With TASK, we obtain for the (10-11) face of Ca3N2 (P-3m1, trigonal) (film 8.9 angstroms in thickness) an ionization potential of 1.86 eV. With hybrid DFT (HSE06), we obtain for Sn3AuPt4La2 (P-4m2, tetragonal) a density of states within about 0.4 eV of the Fermi level of 0.498 states/eV per atom. Calculations on the (010) face of Sc3SiTe2 (C2/m, monoclinic) (film 6.0 angstroms in thickness) with DFT (r2SCAN) yield a work function of 3.73 eV. Calculations on InZnAu14 (P4/mmm, tetragonal) with r2SCAN+SOC yield a density of states within about 0.4 eV of the Fermi level of 0.309 states/eV per atom. Calculations on Rh5Mg2B4 (Fmmm, orthorhombic) with AM05 (remark: doubtful: it includes the strain energy of another functional's geometry) yield an energy of formation of -0.41 eV per atom. Calculations on NaCl-type ThGe with DFT (r2SCAN) yield a lattice constant a of 6.090 Å. Experiment gives it a = 6.033 Å (NaCl type, x-ray diffraction). With DFT-PBEsol, we obtain for the (100) face of TlHF2 (I4/mcm, tetragonal) (film 11.7 angstroms in thickness) an ionization potential of 6.89 eV. With DFT (r2SCAN), we obtain for AuCo4Ru4 (I4/mmm, tetragonal) (remark: doubtful: it includes the strain energy of another functional's geometry) an energy of mixing from Ru4Au5 and Ru4Co5 in the I4/mmm structure of 160.0 meV/atom. Calculations on Lu_La in AlMnLa3S7 (P63, hexagonal) (1 out of 6) with TASK (remark: not the ground state) yield a net spin moment of the cell of 10 μB and a largest spin moment on one atom of 4.486 μB. Calculations on Ga_Ni (q = 0) in GaNiZr4 (I422, tetragonal) (24-atom supercell) with HSEsol yield a density of states within about 0.4 eV of the Fermi level of 0.845 states/eV per atom. With MS1, we obtain for a sheet of NbSe2Br2 (C2/m) (1 layer) a mean electron mass of 0.90 electron masses. Calculations on Ir_Pt in Pt (Fm-3m, cubic) (1 out of 27) with DFT (r2SCAN) yield a substitution energy of 0.35 eV. With DFT-PBEsol, we obtain for V_Pd (q = 0) (site 5 of 5) in GaPd14Mn (P4/mmm, tetragonal) (32-atom supercell) (remark: doubtful) a net spin moment of the cell of 9.572 μB. Calculations on a neutral Sc vacancy (site 2 of 2) in Sc3In3Ga2N8 (P2/m) (32-atom cell) with hybrid DFT (HSE06) yield a calculated gap between filled and empty levels of 0.000 eV, a net spin moment of the cell of 3 μB and a largest spin moment on one atom of 0.328 μB. With PET-OMat-S (machine-learned potential), we obtain for the (101) surface of Sc5Au4In (P4/mmm) (6.6 Å film) a surface energy of 1.20 J/m². With r2SCAN+SOC, we obtain for V6NbTa3Si6 (Amm2, orthorhombic) an energy of formation of -0.64 eV per atom. With DFT-PBEsol, we obtain for FePtCu (Imm2) a lowest optical phonon at the zone centre (negative if imaginary) of 140.0 cm⁻¹. Calculations on Bi_Ta in CoTa2 (I4/mcm, tetragonal) (1 out of 16) with OFR2 yield a density of states within about 0.4 eV of the Fermi level of 0.944 states/eV per atom. Calculations on the (100) surface of TlAsSe3 (P21) (19.1 Å film) with BEEF-vdW yield an electron affinity of 4.00 eV. With DFT-PBEsol, we obtain for the (100) face of Fe2ThSi2 (I4/mmm, tetragonal) (film 8.0 angstroms in thickness) a calculated band gap of 0.00 eV. With HISS+SOC, we obtain for the (11-20) face of Al5As3Sb2 (R3m, rhombohedral) (film 6.2 angstroms in thickness) an ionization potential of 5.73 eV. With WC, we obtain for Sc3Bi2Te (C2/c) a density of states within about 0.4 eV of the Fermi level of 0.522 states/eV per atom. Calculations on the (001) surface of FrCdI3 (C2/m) (12.2 Å film) with hybrid DFT (HSE06) yield an electron affinity of 2.52 eV. With DFT (LDA), we obtain for the (110) face of GaInTi2 (P4/mmm, tetragonal) (film 4.1 angstroms in thickness) a density of states within about 0.2 eV of the Fermi level of 2.312 states/eV per atom. Calculations on a neutral Zn vacancy (next to 12 Zn) in RhZn7 (Fm-3m) (32-atom cell) with HISS yield a density of states within about 0.4 eV of the Fermi level of 0.278 states/eV per atom. Calculations on Cr_Bi in BiY2O2 (I4/mmm, tetragonal) (1 out of 5) with DFT (r2SCAN) (remark: doubtful: the average over energy may be far from the value at the Fermi level itself, and can even change the other way) yield a density of states within about 0.4 eV of the Fermi level of 0.104 states/eV per atom and a spin polarisation near the Fermi level of 59.22 %. With r2SCAN+SOC, we obtain for N_C in ZnAuTi4C2 (P-6m2, hexagonal) (1 out of 8) a density of states within about 0.4 eV of the Fermi level of 0.608 states/eV per atom. With PET-OMat-S (machine-learned potential), we obtain for V_C (q = 0) (9-fold site) in CoZrC (P-62m, hexagonal) (27 atoms per supercell, pure elements as reference) a defect formation energy of 1.26 eV. With hybrid DFT (HSE06), we obtain for the (100) face of Ga4GeSb2Te (I-42m, tetragonal) (film 9.0 angstroms in thickness) a surface energy of 0.80 J/m². With DFT-PBEsol, we obtain for CoMnVSi (F-43m, cubic) an elastic constant C12 of 224.1 GPa, an elastic constant C44 of 135.9 GPa, a largest spin moment on one atom of 0.611 μB, a Poisson's ratio (Hill average) of 0.339, a longitudinal speed of sound in a polycrystal of 7.245 km/s and a transverse speed of sound in a polycrystal of 3.579 km/s. Calculations on CdNa6Ge2 (C2/m, monoclinic) with r2SCAN+SOC yield a density of states within about 0.2 eV of the Fermi level of 0.069 states/eV per atom. With DFT-PBEsol, we obtain for the (001) surface of Ti6MoCo5 (Immm) (18.8 Å film) a work function of 4.33 eV.